Computed values

| Crystal | System | Method | Remark | Result |
|---|---|---|---|---|
| SiCl2 on Si-precovered Rh(211) (23.4 Si/nm²) | surface cell area 1.07 nm² | rev-vdW-DF2 | the surface itself rearranges; the layer rearranges into a lower form than its reference; an adsorbed state may be short-lived; the layer has a lower arrangement that the search missed | shortest bond from adsorbate Si to surface Si 2.37 Å; adsorbate Cl–Si bond length 2.09 Å |
| SiF3 adsorbed on Si-terminated PtSi(011) (axes b < a < c) | - | rev-vdW-DF2 | - | shortest bond from adsorbate Si to surface Si 2.33 Å; adsorbate F–Si bond length 1.59 Å |
| SiBr2Cl2 adsorbed on tetragonal MoSi2(110) with mixed Mo/Si termination | - | rev-vdW-DF2 | - | shortest bond from adsorbate Si to surface Si 2.50 Å; shortest interfacial Cl–Mo bond, adsorbate Cl to surface Mo 2.57 Å; shortest interfacial Br–Mo bond, adsorbate Br to surface Mo 2.67 Å; length of the longest Cl-Si bond within the adsorbed species 2.32 Å; length of the longest Si-Br bond within the adsorbed species 2.56 Å |
| SiCl2CH3 adsorbate on the silicon-terminated (112) face of tetragonal-phase WSi2 | - | rev-vdW-DF2 | some starts fell apart, so it may be short-lived | shortest bond from adsorbate Si to surface Si 2.34 Å; adsorbate C–H bond length 1.10 Å; adsorbate C–Si bond length 1.86 Å; adsorbate Si–Cl bond length 2.08 Å |
| SiH2OCH(CH3)2 on the silicon-terminated (021) surface of C49-phase TiSi2 (lattice parameters a < c < b) | - | rev-vdW-DF2 | - | shortest bond from adsorbate Si to surface Si 2.32 Å; shortest interfacial Si–Ti bond, adsorbate Si to surface Ti 2.91 Å; shortest interfacial H–Ti bond, adsorbate H to surface Ti 1.95 Å; C–C bond length in the adsorbate 1.52 Å; adsorbate C–O bond length 1.45 Å; adsorbate O–Si bond length 1.64 Å |
| SiH3SiH adsorbed on the Si-terminated TaSi2(10-12) surface | - | rev-vdW-DF2 | - | shortest bond from adsorbate Si to surface Si 2.29 Å; shortest interfacial Si–Ta bond, adsorbate Si to surface Ta 2.63 Å; shortest interfacial H–Ta bond, adsorbate H to surface Ta 1.87 Å; length of the longest Si-H bond within the adsorbed species 1.78 Å; Si–Si bond length in the adsorbate 2.51 Å |
| cyclo[C(CH3)(SiCl)CHCHCHCH] adsorbed on Sc/Si-terminated ScSi(010) (axes c < a < b) | - | rev-vdW-DF2 | some starts fell apart, so it may be short-lived | shortest bond from adsorbate Si to surface Si 2.60 Å; shortest interfacial Si–Sc bond, adsorbate Si to surface Sc 2.60 Å; shortest interfacial Cl–Sc bond, adsorbate Cl to surface Sc 2.56 Å; shortest interfacial C–Sc bond, adsorbate C to surface Sc 2.15 Å; shortest interfacial H–Sc bond, adsorbate H to surface Sc 1.96 Å; d_max(C-C) within the adsorbate 1.55 Å |
| SiHI2 adsorbed on Si-terminated CoSi2(111) precovered with 16.1 Si per nm² | 1.12 nm² cell | rev-vdW-DF2 | - | shortest bond from adsorbate Si to surface Si 2.36 Å; adsorbate I–Si bond length 2.47 Å; adsorbate Si–H bond length 1.49 Å |
| SiF adsorbed on Ni/Si-terminated NiSi(111) | - | rev-vdW-DF2 | - | shortest bond from adsorbate Si to surface Si 2.37 Å; shortest interfacial Si–Ni bond, adsorbate Si to surface Ni 2.52 Å; adsorbate F–Si bond length 1.62 Å |
| atomic Si adsorbed on Si-terminated ZrSi2(021) (axes c < a < b) | - | rev-vdW-DF2 | - | shortest bond from adsorbate Si to surface Si 2.29 Å; shortest interfacial Si–Zr bond, adsorbate Si to surface Zr 3.04 Å |
| SiBrCH3 adsorbed on the Si-terminated NbSi2(10-12) surface | - | rev-vdW-DF2 | - | shortest bond from adsorbate Si to surface Si 2.33 Å; shortest interfacial Si–Nb bond, adsorbate Si to surface Nb 3.18 Å; shortest interfacial Br–Nb bond, adsorbate Br to surface Nb 3.19 Å; adsorbate C–H bond length 1.10 Å; adsorbate C–Si bond length 1.88 Å; adsorbate Si–Br bond length 2.34 Å |
| SiClI adsorbed on Si-terminated Mo3Si(110) | - | rev-vdW-DF2 | - | shortest bond from adsorbate Si to surface Si 2.38 Å; shortest interfacial Si–Mo bond, adsorbate Si to surface Mo 2.46 Å; shortest interfacial I–Mo bond, adsorbate I to surface Mo 2.96 Å; adsorbate Cl–Si bond length 2.09 Å; adsorbate Si–I bond length 2.63 Å |
| SiH2CH3 adsorbed on Si-terminated NiSi2(111) | - | rev-vdW-DF2 | - | shortest bond from adsorbate Si to surface Si 2.35 Å; adsorbate C–H bond length 1.10 Å; adsorbate C–Si bond length 1.88 Å; adsorbate Si–H bond length 1.50 Å |
| surface-bound SiH3SiH2 on (210)-oriented HfSi (silicon termination, axial lengths b < c < a) | - | rev-vdW-DF2 | - | shortest bond from adsorbate Si to surface Si 2.37 Å; shortest interfacial Si–Hf bond, adsorbate Si to surface Hf 2.69 Å; shortest interfacial H–Hf bond, adsorbate H to surface Hf 2.00 Å; length of the longest Si-H bond within the adsorbed species 1.64 Å; Si–Si bond length in the adsorbate 2.59 Å |
| SiBr2I2 adsorbed on Si-terminated TiSi(210) (axes b < c < a) | - | rev-vdW-DF2 | an adsorbate has partly split; some starts fell apart, so it may be short-lived | shortest bond from adsorbate Si to surface Si 2.47 Å; shortest interfacial Br–Ti bond, adsorbate Br to surface Ti 2.64 Å; shortest interfacial I–Ti bond, adsorbate I to surface Ti 2.89 Å; shortest interfacial I–Si bond, adsorbate I to surface Si 3.12 Å; length of the longest Br-Si bond within the adsorbed species 2.45 Å; length of the longest Si-I bond within the adsorbed species 3.01 Å |